First-principles data

rev-vdW-DF2 on r2SCAN+rVV10 geometries gives one He atom in InGaZnO$_4$ with an amorphous structure (at one cell's lowest site, centred 1.87 Å from the nearest atom of the undisturbed glass, closest contact He to O 2.38 Å) (remark: not checked against measurements; a learned potential made the glass; bonds of the glass change) a dissolution energy (referenced to the free gas, negative if favorable) of 0.51 eV.
HSE06 on r2SCAN geometries gives a Ga atom (bonded to 4 O; 2.94 Å from the defect) at interstitial H (charge -1; as H on metal; nearest metals Ga at 1.6 Å, In at 2.4 Å, Zn at 2.9 Å, Ga at 2.9 Å and Ga at 3.0 Å) in amorphous oxide with a metal composition of In:Ga:Zn = 1:3:6 (remark: such values missed their lab check; a learned potential made the glass; usually not the lowest form at this charge) a NQCC C_Q for Ga-71 of 16.3 MHz.
PBEsol ΔSCF on r2SCAN+rVV10 geometries gives a C atom (bonded to H and 2 C, and to 3 Ru of the surface; one of 2 alike) of intact adsorbed MgCp2 on clean Ru(0001) (coverage 0.99 per nm²) (remark: not checked against measurements; partly dissociated, with a bond stretched by over 18%) a core-level C 1s binding-energy shift (relative to C bonded to H, 2 C and Mg in gaseous MgCp2, after adding the adsorbate-free surface's work function) of 0.12 eV.
PBE0-D3(BJ) on r2SCAN+rVV10 geometries predicts that one CO2 molecule in BPSG oxide with atomic ratios B/Si = 3/14 and P/Si = 2/14 (simulation cell Si$_{28}$B$_6$P$_4$O$_{75}$) (at one cell's bottleneck, in a ring of 5 Si, 3 B, 1 P and 9 O atoms, centred 1.69 Å from the nearest atom of the undisturbed glass, closest contact C to O 2.37 Å) (remark: not checked against measurements; the glass is a bond-switching model) has an overall permeation barrier along the optimal minimum-energy path (MEP) through the glass, referenced to the isolated gas species of 1.44 eV and a migration energy E$_m$ (deepest site to the peak of the lowest-barrier path across the glass) of 1.83 eV.
DD-RSH-CAM gives substitutional titanium on the cadmium site in cubic CdS in F$\bar{4}$3m (remark: this method missed its lab check) a most positive thermodynamically stable charge state of 2 e and a lowest stable charge state of 0.00 e.
rev-vdW-DF2 gives the reaction 1/2 NiSi(s) + SiH2I2(g) → 1/2 NiSi2(s) + 1/2 SiI4(g) + H2(g) (remark: not checked against measurements) an electronic reaction energy ΔE$_r$ of -0.11 eV, a Gibbs free energy of reaction at 200 °C and 1 bar partial pressure of each gas of -0.29 eV, a Gibbs free energy of reaction at 300 °C and 1 bar partial pressure of each gas of -0.32 eV and a Gibbs free energy of reaction at 400 °C and 1 bar partial pressure of each gas of -0.36 eV.
LDA predicts that wurtzite AlN with La on 33.3% of the cation sites (stress-free, one quasi-random Al32La16N48 cell, single domain) (remark: not checked against measurements) has an elastic stiffness constant C$_{11}$ of 197 GPa, an elastic stiffness constant C$_{12}$ of 113 GPa, an elastic stiffness constant C$_{13}$ of 106 GPa, an elastic stiffness constant C$_{33}$ of 238 GPa and an elastic stiffness constant C$_{44}$ of 40 GPa.
rev-vdW-DF2 predicts that HMe-amd adsorbed on Al/Sc-terminated Al3Sc(111) (HMe-amd: N,N'-dimethylacetamidine) has a minimum adsorbate–surface N–Al distance of 1.92 Å, a minimum adsorbate–surface N–Sc distance of 2.29 Å, a minimum adsorbate–surface C–Al distance of 2.25 Å, a minimum adsorbate–surface C–Sc distance of 2.41 Å, a d$_{max}$(C-N) within the adsorbate of 1.50 Å and a r(C–C) within the adsorbate of 1.53 Å.
ωB97M-V//ωB97X-D3(BJ) predicts that the gas-phase ion-pair formation e⁻ + Ir(OMe) → Ir⁻ + OCH3⁺ (rearranged) + e⁻ (remark: not checked against measurements) has a thermochemical threshold at 0 K of 8.57 eV.
r2SCAN-D4//ωB97X-D3(BJ) predicts that the gas-phase dissociative ionization e⁻ + ScH(NHMe)2 → ScH(NHMe)⁺ + NHMe + 2 e⁻ (remark: not checked against measurements) has a thermochemical threshold at 0 K of 9.81 eV.
rev-vdW-DF2 gives adsorbed HfI$_4$ on a bare β-Mo$_2$N (001) surface (coverage 0.69 per nm², intact) (remark: the same calculation in r2SCAN+rVV10 missed its lab check; the surface is metastable, as it has a lower form) an adsorption energy E$_{ads}$ (negative = exothermic) of -4.57 eV.
rev-vdW-DF2 predicts that HN(CH3)2 adsorbed on Al-terminated RuAl(100) has a minimum adsorbate–surface N–Al distance of 2.14 Å and a carbon–nitrogen bond length in the adsorbate of 1.48 Å.
r2SCAN+rVV10 gives wurtzite GaN doped with 16.7% Gd on the cation sites (stress-free, one quasi-random Ga40Gd8N48 cell) (remark: not checked against measurements) a lattice parameter a of 3.290 Å and a lattice parameter c of 5.267 Å.
r2SCAN+rVV10 gives perovskite-type SrTiO$_3$ in which lanthanum replaces 1 of the strontium atoms and aluminum replaces 1 of the titanium atoms in 4 formula units (lowest arrangement found, (001) film at -2% biaxial strain, space group P2) (remark: not checked against measurements; for one orientation of the dopants) an effective number of neighbours coordinating lanthanum of 10.8, a maximum displacement d$_{max}$ of La from its ideal site of 0.09 Å, an average Ti–ligand bond length of 1.939 Å, a shortest bond distance involving titanium of 1.917 Å, an effective number of neighbours coordinating titanium of 6 and a maximum displacement d$_{max}$ of Ti from its ideal site of 0.04 Å.
RPBE gives a Ge dangling bond (backed by two Si and one Ge) near the interface of SiO2 on relaxed Si0.5Ge0.5(001) (0.9 Å into the Si0.5Ge0.5 from interface 1, total charge 0, reaction: Ge• + H2O → Ge-OH + H) (remark: one path at one site in one model; the released atom ends up bonded, not free; the products have a lower arrangement; not checked against measurements) a reverse activation energy of 0.36 eV and an E$_{FS}$ − E$_{IS}$ of 0.51 eV.
B3LYP-D4/C-PCM with no outer waters predicts that the dication [Co(NH$_3$)$_4$(OH)(H$_2$O)]²⁺ in water (octahedral, singlet) has a largest harmonic wavenumber of 3802 1/cm.